Calculated properties

Calculations on F at the coincidence interface of Ir(111) with Ti-terminated TiN(111) (most stable site, one solute atom per 1.02 nm², matched at 16:13 surface cells, rotated by 13.9°, TiN strained by 0.8% and 0.8%) with r2SCAN (remark: an idealized interface, with no sites tried inside the TiN) yield a distance between the fluorine solute and its closest titanium neighbor of 1.96 angstrom, a distance between the fluorine solute and its closest nitrogen neighbor of 2.38 angstrom, a distance between the fluorine solute and its closest iridium neighbor of 2.61 angstrom, a Q_Bader(F solute) of -0.79 e and a fluorine solute atomic volume from Voronoi analysis of 10.1 Å³.